First-principles data

| Compound | Symmetry | Case | Functional | Remark | Result |
|---|---|---|---|---|---|
| β-Si3N4 | - | initial structure: P63 | SCAN | doubtful: it includes the strain energy of another functional's geometry | energy relative to the P63/m structure 0.03 meV/atom |
| tetragonal HfBa2O4 | #139 | - | HSE06 | - | theoretical band gap 4.87 eV |
| cubic SnTe2 | #227 | biaxially strained by +3% in the (001) plane | AM05 | - | theoretical band gap 0.00 eV |
| monoclinic Ge4SSe3 | #6 | uniaxial ε_[010] = -2.25%, ε_⊥ = 0 | HSE06@PBE | doubtful: the step to a band edge, which was taken from another method's bands, may not hold here | theoretical smallest direct gap 1.279 eV |
| monoclinic TiZrO4 | #12 | biaxially strained by -0.5% in the (001) plane | PBEsol | - | electron effective mass 0.74 electron masses |
| BaZrAl6 | P4/mmm | - | PET-OMat-S (machine-learned potential) | - | bulk modulus 60 GPa |
| trigonal AlTlPAs | #156 | at the lattice parameters of InAlPAs | r2SCAN | - | bulk modulus 75 GPa |
| trigonal NiAl2 | #164 | - | LDA | - | formation energy -0.32 eV per atom |
| monoclinic Ge11C | #8 | - | SevenNet-0 (machine-learned potential) | - | formation energy 0.19 eV per atom |
| tetragonal Li3Na2F5 | #139 | - | r2SCAN | - | theoretical band gap 7.91 eV |
| CoFe3 | P4/mmm | +1.5% biaxial strain in the (001) plane, other dimensions held | PBEsol | doubtful | energy relative to the unstrained cell 6.237 meV/atom |
| orthorhombic Ti3PbO8 | #65 | - | PBEsol | - | lowest optical phonon at the zone centre (negative if imaginary) -61.61 cm⁻¹ |
| hexagonal MoHfN2 | #187 | - | PET-MAD-S 1.6 (machine-learned potential) | - | volume 10.6 Å³ per atom |
| rhombohedral Al8BC5 | #166 | - | PBEsol | - | volume 11.8 Å³ per atom |
| trigonal CuPt | #156 | - | PBE | - | volume 14.1 Å³ per atom |
| orthorhombic Al4NP2As | #38 | under 8 GPa | GFN1-xTB (tight binding) | - | volume 17.5 Å³ per atom |
| monoclinic In3Y2BP6 | #8 | - | PBE | - | mean distance from the P site to its first shell of neighbours 2.570 Å |
| BiTeCl | - | two-dimensional (2D) nanosheet, -0.8% uniaxial strain along the shortest lattice vector | PBEsol | - | lowest optical phonon at the zone centre (negative if imaginary) 96.96 cm⁻¹ |
| WAlCrN3 | R32 | - | LDA | - | volume 8.7 Å³ per atom |
| orthorhombic ZnHgCdS3 | #44 | - | HSE06 | - | theoretical smallest direct gap 1.817 eV |
| rhombohedral Ge5SiN8 | #166 | -1.2% [1-100] uniaxial strain | LDA | - | theoretical smallest direct gap 2.120 eV |
| cubic TiC | #225 | at the lattice parameters of HfC | PET-OMat-S (machine-learned potential) | - | longitudinal speed of sound in a polycrystal 7.397 km/s; transverse speed of sound in a polycrystal 4.825 km/s; elastic Debye temperature 678.0 K |
| tetragonal NbVC2 | #123 | - | LDA | - | formation energy -0.50 eV per atom |
| hexagonal NiCu2Se3 | #187 | under 6 GPa | PBE | - | volume 18.6 Å³ per atom |